First-principles data

When a two-dimensional crystal of ordered Hf0.5Zr0.5SnS4 (same cell size and shape as HfZrSn2Se8) is calculated with DFT (PBE), the electron affinity χ is 6.3 eV.